Calculated properties

formula; space group; case; theory; remark; N↑ − N↓ in the atom's Voronoi cell [electrons]
alpha-quartz SiO2; #154; Na_i–Ga_Si pair, charge +1, spin 1/2, about C1 symmetry, nucleus: Si with 4 O at 1.59 to 1.70 Å, 1.7 Å from the atom with the most spin; PBEsol on HSE06 geometries; HSE06, which gave the structure, may spread the hole too far; -0.009